Calculated properties

inward migration of oxygen at the Co/Si-terminated (110) surface of CoSi$_{2}$, adsorbed oxygen at 4.9 atoms per nm² (4 per cell), only the most loosely bound atom below the surface, moving from its most favorable site at most 2.15 Å deep to the most favorable one between 2.15 and 4.3 Å deep by RPBE on rescaled rev-vdW-DF2 geometries (remark: not checked against measurements; a whole plane shifted sideways, so it may depend on the slab's size; not the effective barrier, as the route passes a lower minimum that would trap the atom) -> energy of the saddle point relative to the starting site, without zero-point energy 0.58 eV
a-InZnO (In:Zn = 1:5), O atom (neighbours Zn at 1.91 Å (which has 4 O), Zn at 1.92 Å (4 O), Zn at 1.95 Å (4 O), Zn at 2.49 Å (5 O); 2.72 Å from the defect) at interstitial H (charge -1; as H on metal; nearest metals Zn at 1.6 Å, Zn at 1.9 Å, Zn at 2.1 Å, Zn at 3.0 Å and Zn at 3.1 Å) by r²SCAN ΔSCF (remark: not checked against measurements; a learned potential made the glass; usually not the lowest form at this charge; without the cell's charged background, about 0.2 eV higher per unit of positive charge) -> O 1s core-level binding energy shift relative to the O average in the defect-free film -0.64 eV
neutral Si–Ge bond hydrolysis in Si(GeH$_{3}$)(OH)F–GeH$_{3}$ (SiGe cluster model) in water, associative pathway in pure water, 3 extra explicit H2O by ωB97M-V/C-PCM//B3LYP-D4 (remark: this method missed its lab check) -> relative free energy of the product complex (PC) at 25 °C, with the sum of the isolated reactants set to zero -83.0 kJ mol⁻¹
NH$_{2}$ on the (0001) face of ruthenium precovered by N,N′-dimethylacetamidinate at 3.1 per nm², 1.59 nm² cell, Me-amd: N,N'-dimethylacetamidinate by r²SCAN+rVV10//rev-vdW-DF2 (remark: the same calculation in rev-vdW-DF2 missed its lab check on clean surfaces) -> ΔE$_{form}$ (ref. NH$_{3}$(g) and H$_{2}$(g)) -0.50 eV
hydroxylated ($\bar{1}$11) surface of monoclinic HfO$_{2}$ with 2.3 terminal and 2.3 bridging OH groups per nm², Zr atom (in C7H11NZr; bonded to N and 5 C, and to 4 O of the surface) of the adsorbed product of the step O-H* + O-Zr(C5H5)(NMe2)2* → (O)2Zr(C5H5)(NMe2)* + HNMe2 (earlier: ZrCp(NMe2)3 binds at O-H and loses NMe2 as HNMe2), adsorbed at an areal density of 0.76/nm² by r²SCAN on r²SCAN+rVV10 geometries (remark: the product may have lower forms) -> net Bader charge of the zirconium atom in the ground state 2.41 e, atoms-in-molecules (AIM) charge on Zr with the core vacancy present and its charge counted 2.34 e, Bader electron gain ΔN of the adsorbate in response to core ionization (overestimates the transferred charge) 0.51
α-Al$_{2}$O$_{3}$(0001) hydroxylated to 15.3 bridging OH/nm², reaction O-H* + SiBr4 → O-SiBr3* + HBr (first ligand exchange), slab area 1.37 nm² per cell by r²SCAN+rVV10 (remark: not checked against measurements) -> binding energy of the reactant to the surface (negative if bound) -0.52 eV, net energy change from isolated reactants to isolated products -0.37 eV, ΔE$_{rxn}$ (separated reactants → separated products, best site found) -0.50 eV
diffusion of the interstitial F along the (211) twin boundary in θ-CuAl2 by PBEsol (remark: not checked against measurements) -> activation energy for migration along [01$\bar{1}$] 1.35 eV, in-plane hopping barrier perpendicular to [01$\bar{1}$] 1.35 eV, lowest activation energy for migration along the boundary minus that in the bulk 1.11 eV, migration barrier in the easiest direction minus the bulk's, plus the segregation energy 0.69 eV
substitutional Ru on Al sites at the Al$_{3}$Sc(111)/TiN(111) interface (N-terminated TiN), 0.87 nm² of interface per solute atom, surface cell ratio 1:4, relative rotation 0°, residual TiN strain -3.4% / -3.4% by r2SCAN (remark: this method missed its lab check; an idealized interface, with no sites tried inside the TiN; the conductor would break within itself first) -> Rice-Wang change in work of separation per solute atom, solute on the Al$_{3}$Sc fracture surface (negative if embrittling) 0.56 eV, solute effect on work of separation, ΔW$_{sep}$ per unit area, solute on the Al$_{3}$Sc cleavage surface 0.10 J/m²
a-InGaO (In:Ga = 1:2), O atom (bonded to 1 In and 2 Ga; 3.31 Å from the defect) at an O vacancy holding two H (charge +2; as one H on metal and a hydroxyl; the missing O was bonded to 3 Ga; nearest metals Ga at 1.8 Å, Ga at 2.3 Å, Ga at 2.7 Å, Ga at 3.0 Å and Ga at 3.0 Å) by r2SCAN (remark: such values missed their lab check; a learned potential made the glass) -> electric quadrupole coupling constant C_Q of the O-17 nucleus 4.67 MHz, electric field gradient asymmetry parameter 0.26
2×1-reconstructed Si(001) with all other surface sites terminated by H, reaction B(C2H5)2* → BH(C2H5)* + C2H4(g) (β-hydride elimination; the group's β H atom goes to the B atom that bore the alkyl) at the two atoms of one dimer (Si-B(C2H5)2 and Si-H), slab area 2.36 nm² per cell by rev-vdW-DF2//r²SCAN+rVV10 (remark: not checked against measurements; a lower path may exist; no saddle was found) -> E$_{a}$ 1.59 eV
the reaction CH2CH* → C2H2* + H* on Si-terminated ZrSi2(021) (axes c < a < b) by harmonic transition-state theory on optB88-vdW//rev-vdW-DF2 (remark: the same calculation in rev-vdW-DF2 missed its lab check on barriers) -> log₁₀ of the forward rate constant k$_{f}$ (s⁻¹) at 200 °C 4.1, log₁₀ of the forward rate constant k$_{f}$ (s⁻¹) at 300 °C 5.6, log₁₀ of the forward rate constant k$_{f}$ (s⁻¹) at 400 °C 6.7, log10 k$_{b}$ (s⁻¹ per site, unit coverages) at 300 °C 6.1
gaseous CHI2, name: diiodomethyl radical by binary-encounter-Bethe (BEB) theory on G0W0 levels//ωB97X-D3(BJ) (remark: this method missed its lab check) -> maximum total ionisation cross section by electron impact 13.5 Å²
amorphous In-Ga-Zn oxide (In:Ga:Zn = 2:3:1), Ga atom (neighbours O at 1.86, 1.89, 1.93 and 2.17 Å; H at 1.65 Å; nearest metal Ga at 3.16 Å; 1.65 Å from the defect) at an O vacancy holding one H (charge 0; as H on metal; the missing O was bonded to 2 In and 2 Ga; nearest metals Ga at 2.0 Å, Ga at 2.0 Å, In at 2.5 Å, In at 2.5 Å and In at 3.5 Å) by LAK on r²SCAN geometries (remark: a learned potential made the glass; this form is never the stable one in HSE06) -> s-orbital spin population in the atom's PAW sphere 0.016 electrons, p-orbital spin population in the atom's PAW sphere 0.020 electrons, d component of the site-projected spin magnetisation (PAW sphere) 0.003 electrons
Hf on Si's site near the interface of SiO2 on the polar faces of 4H-SiC, 2.5 Å into the amorphous SiO2 from interface 2, the C face, (000-1), of 4H-SiC against SiO2, at a site bonded to 1 C + 3 O by HISS (remark: one site in one model; includes a wider rearrangement of the stack; its rebonding leaves an atom further out short of a bond; the same calculation in HSE06 missed its lab check) -> effective correlation energy U_eff at charge state +1 2.07 eV, effective correlation energy U_eff at charge state 0 -0.58 eV, effective correlation energy U_eff at charge state -1 1.54 eV
amorphous SiO$_{2}$ with a surface OH density of 4.1 nm⁻², band of the antisymmetric Si-O stretch of OH bonded to Si (mixed with the bend of OH bonded to Si; Si-O stretch of OH bonded to Si; one mode per cell), supercell cross-section 1.5 nm² by rev-vdW-DF2 (remark: such values missed their lab check in r2SCAN+rVV10; one small patch, and a learned potential made the glass) -> harmonic wavenumber 1032 cm⁻¹
reaction SiO* → O* + Si* on Si-terminated Mo3Si(110) precovered with 17.7 Si per nm², cell cross-section 1.35 nm^2 by RPBE//rev-vdW-DF2 (remark: the barrier may be too high, as the path starts above the reactants' lowest state; the search may have missed a lower arrangement of the layer) -> transition-state energy referenced to the vapour-phase reactant -1.17 eV, E$_{TS}$(covered) − E$_{TS}$(clean), both relative to the gas phase 0.07 eV
monoclinic ZrO$_{2}$, gallium–fluorine complex (Ga$_{\mathrm{Zr}}$–F$_{\mathrm{O}}$), charge -2, on the O site with 3 Zr at 2.05 to 2.16 Å, atom: F with 2 Zr at 2.07 to 2.21 Å, 1 Ga at 2.34 Å and 1 O at 2.46 Å, part of the defect by r²SCAN ΔSCF (remark: such values missed their lab check, which had only other elements) -> F 1s core-level shift with respect to F_O in the +1 charge state -1.48 eV, initial-state term of ΔE$_{B}$(F 1s) (reference: F on the O site, defect charge +1) -1.18 eV, core-hole screening contribution to the F 1s binding-energy shift with respect to substitutional F_O with charge +1 -0.30 eV
a-GaZnO (Ga:Zn = 2:1), O atom (bonded to 1 Ga and 2 Zn; 2.87 Å from the defect) at an O vacancy (charge 0; the missing O was bonded to 2 Ga and 2 Zn; nearest metals Ga at 1.6 Å, Ga at 1.8 Å, Zn at 2.5 Å, Zn at 2.6 Å and Zn at 2.8 Å) by r2SCAN (remark: such values missed their lab check; a learned potential made the glass) -> electric quadrupole coupling constant C_Q of the O-17 nucleus 5.37 MHz, electric field gradient asymmetry parameter 0.68
non-crystalline Al$_{2}$O$_{3}$ confined between the (001) faces of two TiN electrodes, O atom (bonded to 3 Al at 1.73 to 1.82 Å; 2.6 Å from the defect's centre; 3.7 Å into the amorphous Al2O3 from the electrode's outer plane) at N on O's site (2.1 Å into the amorphous Al2O3 from the electrode's outer plane) in a stack by PBEsol ΔSCF on r²SCAN geometries (remark: atoms' shifts narrowly missed their lab check; one small model of the interface; the stack has a lower, rebuilt form; the oxide's binding energies are probably too high) -> O 1s XPS peak position in binding energy (E$_{F}$ = 0, calibrated to one measured peak) 532.24 eV
adsorbate-free Au(111) surface, ordered monolayer of the phosphonic acid C11H25O3P (R-PO(OH)2 → RPO3H* + ½ H2, R = undecyl), 3.43 molecules/nm², 1 per cell by optB88-vdW on rev-vdW-DF2 geometries (remark: not checked against measurements; noisy by about 0.05 eV; without the herringbone reconstruction) -> WF of the uncoated surface 5.48 eV
rhombohedral TiBaO$_{3}$ (R3m), ruthenium at an interstitial site (Ru$_{\mathrm{i}}$) by DD-RSH-CAM (remark: a lower state may be missing; less sure for a partly filled d or f shell; this method missed its lab check) -> ε(4+/3+) − E$_{v}$ 1.55 eV, E$_{c}$ − ε(4+/3+) 3.64 eV, ε(3+/2+) − E$_{v}$ 2.70 eV, E$_{c}$ − ε(3+/2+) 2.49 eV, ε(2+/+) − E$_{v}$ 3.12 eV, E$_{c}$ − ε(2+/+) 2.07 eV
(0001) β-Si$_{3}$N$_{4}$ bearing 6.0 Si-H bonds and 6.0 NH groups per nm², etch step (*N)2(*NH)SiH + H2O(g) → (*N)(*NH)SiH(OH) + *NH (H2O breaking the Si-N back bond (to *N)), supercell cross-section 1.50 nm² by RPBE//r²SCAN+rVV10 (remark: not checked against measurements) -> adsorption energy ΔE$_{ads}$ of the unreacted species (more negative = more strongly bound) 0.04 eV, E(product) − E(separated reactants) 1.27 eV, energy change on forming the product from the separated reactants at the most favourable site identified 0.27 eV
Sc(MeCp) adsorbed on Sc/Si-terminated ScSi(010) (axes c < a < b) by rev-vdW-DF2 -> shortest Sc–Si bond length between adsorbate and surface 2.60 Å, shortest Sc(adsorbate)–Sc(surface) bond length 3.32 Å, shortest C–Sc bond length between adsorbate and surface 2.68 Å, shortest H–Sc bond length between adsorbate and surface 2.26 Å, r$_{max}$(Sc–C), adsorbate-internal bonds 2.48 Å, longest intra-adsorbate C-C bond length 1.50 Å
bare Co(0001) slab, surface Co atom (bonded to 9 Co, and to C of the adsorbate; 0.1 Å above the adsorbate-free surface's top heavy atom; one of 3 alike) beside reacted SiMe3(NHSiMe3) (split into C5H16NSi2 (on Co) and CH3 (on Co)), adsorbed at an areal density of 0.68/nm² by PBEsol ΔSCF on r²SCAN+rVV10 geometries (remark: its lab check passed, but had no case like this; other products may be lower; about the mean of a spin-split line) -> ΔBE(Co 2p3/2) vs. the substrate peak -0.14 eV
oxygen vacancy near the interface of (0001)-oriented Al$_{0.25}$Ga$_{0.75}$N with Al$_{2}$O$_{3}$, 2.9 Å into the amorphous Al2O3 from interface 2, the N face, (000-1), of Al0.25Ga0.75N against Al2O3, total charge +1, reaction: H in the O vacancy → the vacancy + H on a nearby anion by r2SCAN (remark: one path at one site in one model; not checked against measurements) -> forward activation energy 2.38 eV, reverse barrier 0.33 eV, E$_{FS}$ − E$_{IS}$ 2.04 eV
the aqueous equilibrium [VO2(OH)2]⁻ + C6H6O2 ⇌ [VO(C6H4O2)(OH)2(H2O)]⁻, ligand, in any protonation state: catecholate by LC-ωPBE-D3(BJ)/SMD//B3LYP-D4 with no outer waters (remark: not checked against measurements, and ωB97M-V/SMD's mean absolute error on binding constants is 9.3 log units) -> decimal logarithm of the equilibrium constant K at 25 °C -4.5
zinc-blende GaAs (F$\bar{4}$3m), gallium-site tantalum (Ta$_{\mathrm{Ga}}$), μ$_{tot}$(q = +2) = 0 μB, μ$_{tot}$(q = +1) = 1 μB by DD-r²SCAN (remark: such values missed their lab check) -> vertical optical emission energy, conduction band to defect, charge +2 before capture 1.08 eV, vertical optical ionization energy, electron to the conduction band, initial charge state +1 1.30 eV, Franck-Condon photoionization energy for hole release from charge +2 0.27 eV
transition state of the first step in aqueous-phase Ti-O cleavage of the TiO$_{2}$ model compound Ti(OH)$_{3}$-OTi(OH)$_{3}$ by Cl⁻, 3 further explicit waters, etchant at 1 mol/L, a path on which the metal first binds the new group; at this point: Ti-Cl forms by ωB97M-V/SMD//B3LYP-D4 -> WBI of the Ti–O bond to the leaving group 0.54, Wiberg bond index (WBI) for the incipient Ti–Cl bond 0.17
B$_{2}$H$_{6}$ adsorbed on a free-standing hexagonal BN monolayer, 0.74 intact molecules per nm² by r²SCAN+rVV10 -> shortest nonbonded H···B distance between adsorbate H and surface B 2.56 Å, largest Δd(B-H) on adsorption -0.004 Å
lone Sc adatom on a suspended h-BN sheet, one layer thick, with a tetravacancy of one N and its three neighbours, its 6 edge atoms each saturated with one H by HSE06+rVV10 on r²SCAN+rVV10 geometries (remark: the same calculation in r2SCAN+rVV10 missed its lab check) -> energy at the top of the pass-through barrier, relative to the atom far from the sheet 0.62 eV, energy relative to an adatom on the pristine sheet at the transition state for passing through 0.91 eV
reaction C2H6* → 2 CH3* on Al/Cu-terminated η2-CuAl(001) (axes b < c < a) by harmonic transition-state theory on optB88-vdW//rev-vdW-DF2 (remark: the same calculation in rev-vdW-DF2 missed its lab check on barriers) -> log₁₀ of the forward rate constant k$_{f}$ (s⁻¹) at 200 °C -9.7, log₁₀ of the forward rate constant k$_{f}$ (s⁻¹) at 300 °C -5.7, log₁₀ of the forward rate constant k$_{f}$ (s⁻¹) at 400 °C -2.8, log10 k$_{b}$ (s⁻¹ per site, unit coverages) at 300 °C -11.3, log10 of the reactive sticking coefficient at 300 °C -17.1
Ta5N6 (P63/mcm), O migration by the interstitial mechanism, at the highest saddle for diffusion in three dimensions, O next to 3 Ta and 4 N, host N displaced off the lattice sites by r2SCAN (remark: the real crystal is probably full of vacancies, unlike this ideal one; rough, from a coarse k-mesh) -> relaxation volume ΔV$_{rel}$ 13.5 Å³